## CdO in Fm-3m, on the lattice of CaO
LDA results
C44: 49.80 GPa
Poisson's ratio νH in the Hill approximation: 0.346
polycrystalline longitudinal elastic wave velocity vl: 4.717 km/s
polycrystalline transverse sound velocity: 2.289 km/s
Debye temperature from elastic constants: 324.4 K
lab value: unstrained CdO (NaCl type, Fm-3m): Debye temperature = 255 K (298 K, diffraction, X-ray Debye-Waller factors)

## NaRhS₂ in P3̄m1
PET-OMat-S (machine-learned potential) results
formation energy: -0.77 eV per atom

## Al3Te2Se2 in C2/m
PBEsol results
volume per atom: 23.0 A^3/atom

## BaSnO₃ in Pm3̄m, at 12 GPa
HSEsol results
theoretical bandgap: 3.25 eV
lab value: BaSnO3 (perovskite, Pm-3m) at ambient pressure: band gap = 3.1 eV

## Lu₃O₄I in P4/mmm
PBEsol results
formation energy: -3.17 eV per atom

## InAlPAs in Pmm2
GLLB-SC results
theoretical direct band gap: 2.112 eV

## C₆H₄ClN₃ in P1̄, at 1.5 GPa
HSE06+D3(BJ) results
theoretical bandgap: 3.66 eV

## CuBi2PbO6 in R3
MACE-MPA-0 (machine-learned potential) results
C11: 131.7 GPa
C12: 103.6 GPa
C13: 50.49 GPa
C33: 91.36 GPa
C44: 15.92 GPa

## HfTiMo₂O₁₀ in P1̄
r2SCAN results
volume per atom: 15.3 A^3/atom

## HfVSb in I4/mmm
LDA results
formation energy: -0.38 eV per atom

## Xe in Fm3̄m
rVV10 results
absorption edge at α = 10 μm⁻¹: 6.562 eV
spectral reflectance at 589 nm: 6.743 %
refractive index at 589 nm: 1.702
k (589 nm): 0.000
refractive index at 193 nm: 2.177
k (193 nm): 0.136
lab value: Xe (solid, Fm-3m): refractive index = 1.49 (at 488 nm, 60 K)

## Sc₂AsSb in R3̄m
r2SCAN results
volume per atom: 22.9 A^3/atom

## MoCoGaC in P-6m2
HISS results
remark: without LO-TO splitting
highest-frequency Γ mode without LO–TO splitting: 636 1/cm

## FeSn₄ in P4/mcc, +1.5% biaxial strain in the (001) plane
PBEsol results
remark: doubtful
ΔE vs. the undeformed cell: 2.950 meV per atom

## Ca₂HfO₄ in I4/mmm, at 15 GPa
MACE-MPA-0+D3(BJ) (machine-learned potential) results
volume per atom: 12.9 A^3/atom

## Lu3CP in Cmcm
r2SCAN results
average DOS within approximately ±0.2 eV of the Fermi level: 0.651 states/eV per atom
GH: 66.94 GPa
Hill-averaged Young's modulus: 164.1 GPa
Poisson's ratio νH in the Hill approximation: 0.226
polycrystalline longitudinal elastic wave velocity vl: 4.363 km/s
polycrystalline transverse sound velocity: 2.598 km/s